| formula | symmetry | system | measured | theory | remark | result |
|---|---|---|---|---|---|---|
| Au-Ag-In compound Au₃Ag₂In₂ | C2/m, no. 12 | (100) facet, 9.2 Å thick film | - | SOGGA | - | mean density of states in a window of roughly ±0.2 eV centred on EF 0.321 states/eV per atom |
| Pt5Cu3 | R-3m | Pd substituting for Pt (site 2 of 3), 20% Pd | - | r2SCAN meta-GGA | - | mean density of states in a window of roughly ±0.4 eV centred on EF 0.668 states/eV per atom |
| scandium platinum aluminum silicide Sc₂Pt₄AlSi | Amm2, no. 38 | (010) facet, 8.8 Å thick film | - | HSE06 hybrid DFT | - | mean density of states in a window of roughly ±0.2 eV centred on EF 0.305 states/eV per atom |
| potassium silver gold sulfide K₂AgAuS₂ | C2/m, no. 12 | (010) facet, 9.5 Å thick film | - | HSE06 hybrid DFT | - | electron affinity χ 2.1 eV |
| C14 Laves phase LuRe₂ | - | (101̄0) facet, 13.8 Å thick film | - | HSEsol | - | E_vac − EF 3.4 eV |
| TiSnSe4 | P-3m1 | - | - | r2SCAN meta-GGA | - | calculated energy of the lowest unoccupied state relative to the highest occupied state 0.174 eV |
| Sc2Pt3Al | R-3m | neutral O interstitial, 24-atom cell | - | MS0 | - | mean density of states in a window of roughly ±0.4 eV centred on EF 0.411 states/eV per atom |
| cesium tantalum bismuth oxide Cs₄Ta₃BiO₁₂ | Im3̄m, no. 229 | - | - | OFR2 | - | mean density of states in a window of roughly ±0.4 eV centred on EF 0.561 states/eV per atom |
| Au5Zn4Ge | P4/mmm | neutral Au vacancy (site 1 of 3), 40-atom cell | - | r2SCAN meta-GGA | - | mean density of states in a window of roughly ±0.4 eV centred on EF 0.244 states/eV per atom |
| Ir-Sn compound IrSn₂ | Fm3̄m, no. 225 | (311) facet, 9.6 Å thick film | - | HSE06 hybrid DFT | - | E_vac − EF 4.7 eV |
| full-Heusler MnCo₂Ge | - | point defect Mg_{Ge}, 1 out of 8 | - | DFT (PBEsol) | - | mean density of states in a window of roughly ±0.4 eV centred on EF 0.435 states/eV per atom; spin polarization near the Fermi level 68.94 %; net spin magnetic moment per cell 38.01 μB; maximum local spin moment 2.935 μB |
| AuCu5Sn6 | R-3 | (11-20) surface, 3.6 Å film | - | r2SCAN meta-GGA | - | specific surface energy 0.7 J/m2 |
| La-Ag-Al compound La₂AgAl₇ | P4mm, no. 99 | neutral point defect V_{La} (next to 16 Al), 40-atom supercell, referenced to the pure elements | - | SCAN+rVV10 | doubtful: it includes the strain energy of another functional's geometry | formation energy 3.9 eV |
| Ti₆C₃O₂ | C2/m, no. 12 | - | - | MACE-MPA-0 (machine-learned potential) | - | G_VRH 124.4 GPa; VRH-averaged elastic modulus E 311.3 GPa; ν_VRH 0.252; longitudinal sound velocity vl (polycrystalline) 8.756 km s⁻¹; vt (polycrystal) 5.045 km s⁻¹; θD from the mean sound velocity 750.5 K |
| Zr-Ti-Co compound ZrTi₄Co | P4/mmm, no. 123 | - | - | EAM (force field) | doubtful: it relaxed to a cell whose proportions differ from the given one's by over 8% | lowest optical phonon frequency at Γ (imaginary shown as negative) 96.67 cm^-1 |
| Pb3SnS4 | P21/m | Sb substituting for Pb (site 2 of 3), 1 in 12 | - | DFT (PBEsol) | - | substitution energy E_sub 1.1 eV |
| chalcopyrite CdSiAs₂ | - | - | band gap = 1.52 eV | vdW-DF2 | - | calculated maximum bandgap in the neighbourhood of the Fermi energy 0.251 eV; calculated energy of the lowest unoccupied state relative to the highest occupied state 0.251 eV |
| cesium copper gold iodide Cs₂CuAuI₆ | I4/mmm, no. 139 | neutral point defect V_{I} (6-fold site), 30-atom simulation cell | - | HLE16 | - | net spin magnetic moment per cell 1 μB; maximum local spin moment 0.234 μB |
| Ti-Au compound TiAu₄ | C2/m, no. 12 | point defect Bi_{Ti}, 1 out of 6 | - | MACE-MPA-0 (machine-learned potential) | - | substitution energy E_sub 1.9 eV |
| SnGe₈Si₃ | P3m1, no. 156 | point defect As_{Ge} (site 1 of 8), 1 out of 32 | - | WC | doubtful: it includes the strain energy of another functional's geometry | substitution energy E_sub 0.4 eV |
| sodium oxide NaO | P6₃/mmc, no. 194 | (112̄0) facet, 3.7 Å thick film | - | HSE06 hybrid DFT | doubtful: two programs disagree under PBEsol | electron affinity χ 0.9 eV |
| Zn₂SnSiN₄ | Pmn2₁, no. 31 | (010) facet, 11.2 Å thick film | - | HSE06 hybrid DFT | - | electron affinity χ 3.4 eV |
| Ti-Ag-Al compound TiAg₂Al₉ | P4/mmm, no. 123 | neutral point defect V_{Ag}, 48-atom supercell, referenced to the pure elements | - | AM05 | doubtful: it includes the strain energy of another functional's geometry | formation energy 0.5 eV |
| indium telluride InTe | I4/mcm, no. 140 | (101) facet, 8.1 Å thick film | - | HSE06 hybrid DFT | - | ionization energy 4.5 eV |
| Ta2Ru5Al3 | P-1 | Hg substituting for Al (site 1 of 2), 1 in 9 | - | DFT (PBEsol) | - | substitution energy E_sub 3.0 eV |
| tantalum palladium telluride Ta₂Pd₉Te | P4/mmm, no. 123 | - | - | HSE06 hybrid DFT | - | mean density of states in a window of roughly ±0.4 eV centred on EF 0.268 states/eV per atom |
| Pd-Au-Cu compound Pd₂AuCu₂ | C2/m, no. 12 | (001) facet, 4.3 Å thick film | - | HSE06 hybrid DFT | doubtful: it includes the strain energy of another functional's geometry | specific surface energy 1.5 J/m2 |
| Ni2Cu13 | P-1 | (100) surface, 8.1 Å film | - | HSE06 hybrid DFT | - | E_vac − EF 4.4 eV |
| strontium calcium magnesium phosphide SrCaMgP₂ | - | (110)-oriented film, around 8 Å in thickness, indices relative to the ordered structure's axes, outermost Ca exchanged for Cd | - | r2SCAN meta-GGA | - | ionization energy 3.9 eV |
| Li2EuGeS4 | I-42m | (100) surface, 6.5 Å film | - | HISS | - | electron affinity χ 3.6 eV |
| tin tungsten molybdenum sulfide SnW₂MoS₈ | Pmm2, no. 25 | - | - | r²SCAN+D3(BJ) | - | a 3.249 angstrom; unit cell dimension b 12.22 angstrom; c-axis lattice parameter 5.822 angstrom |
| Au4Cu | I4/mmm | (110) surface, 8.1 Å film | - | DFT (PBEsol) | - | mean density of states in a window of roughly ±0.2 eV centred on EF 0.315 states/eV per atom |